Simulation summary

FeTiSbO₆ in P4₂nm, no. 102
functional: r2SCAN+rVV10, calibrated
isomer shift δ(¹²¹Sb): 8.25 mm/s